DFT results

reconstructed clean β-Ga₂O₃(010) surface after replacement of 2.9 O atoms per nm² with 2 Br each, 1.37 nm^2 surface supercell / r2SCAN+rVV10 (remark: a rebuilt layer, which a real surface needn't reach) / q_Br from Bader charge analysis, averaged over added Br with 1 Ga in the first coordination shell: -0.53 e / r(Br-Ga), average bond length for added Br atoms bonded to 1 Ga: 2.312 Å